At the DFT (r2SCAN) level, the (310) surface of Zr4NbGa3 (space group I4/mcm) shows a workfunction of 3.92 eV.

At the r²SCAN+rVV10 level, a (101) slab of Co3Al2B2 (space group Cmmm) shows a workfunction of 5.00 eV.

According to DFT (r2SCAN), the (101) surface of CoNiSi (space group Pnma) has a workfunction of 4.77 eV.

According to DFT (r2SCAN), a (110) slab of MnCo5Al6 (space group Cmmm) has a workfunction of 4.20 eV.